Computed values

Task: estimate the optB86b-vdW result for Ge2CoZnS4 (P4/mmm).
Answer: near-Fermi-level density of states (DOS, window half-width ≈ 0.2 eV) 0.490 states/eV per atom and DOS spin polarization near EF -48.59 %

Q: What does SevenNet-l3i5 (machine-learned potential) give for Cu4In3AlO8 (C2/m) (remark: without LO-TO splitting)?
A: The ω_max(Γ) is 668 1/cm.

Q: What does DFT (PBEsol) give for SnSSe (Cc) (uniaxially strained by +1.6% along [010], zero transverse strain) (remark: doubtful)?
A: The harmonic average of the effective mass of holes over crystal directions is 0.453 mₑ.

Q: What does DFT-LDA give for SrCaRu2O6 (I-42m)?
A: The near-Fermi-level density of states (DOS, window half-width ≈ 0.2 eV) is 0.745 states/eV per atom, the DOS spin polarization near EF is -12.99 % and the maximum site-projected spin moment is 0.806 μB.

Q: What does DFT (r2SCAN) give for BaAgCrF6 (P-31c)?
A: The maximum site-projected spin moment is 2.880 μB.

Task: estimate the DFT (PBEsol) result for SnSiC2 (P-4m2) (+3% (110) biaxial strain, out-of-plane dimension fixed).
Answer: elastic strain energy 27.00 meV/atom and half-trace of the in-plane stress tensor (compression negative) 10.63 GPa

Task: estimate the HSE06@PBE result for ZnTe (zinc telluride) (P6_422).
Answer: calculated bandgap 0.99 eV
When ZnTe (cubic, F-43m) is measured, the band gap is 2.25 eV (300 K).

Task: estimate the DFT (PBEsol) result for In4P2AsSb (P-4m2) (ε_biax = -1.5% in the (001) plane).
Answer: out-of-plane strain ε⊥ for the (001) orientation 1.640 %

Q: What does PET-MAD-S 1.6 (machine-learned potential) give for Mg2CdZnS4 (I-42m) (ε_biax = -1.2% in the (001) plane)?
A: The mean atomic volume is 22.3 Å³ per atom.

Task: estimate the GFN1-xTB (tight binding) result for Ru7Co (Amm2) (-1% uniaxial strain along [001]).
Answer: mean atomic volume 13.5 Å³ per atom

Q: What does DFT (PBEsol) give for Cs2K2NCl (Pm) (same cell size and shape as Cs2Rb2NCl)?
A: The near-Fermi-level density of states (DOS, window half-width ≈ 0.4 eV) is 0.288 states/eV per atom.

Task: estimate the PET-MAD-S 1.6 (machine-learned potential) result for wurtzite SiGe (P63mc).
Answer: isotropic shear modulus μ (Hill approximation) 49.00 GPa, Hill-averaged Young's modulus 122.1 GPa, relative total energy (Cm phase taken as zero) 24.93 meV/atom, Voigt-Reuss-Hill Poisson ratio ν_VRH 0.246, Vickers hardness (empirical model) 7.400 GPa and polycrystalline longitudinal sound velocity 6.104 km/s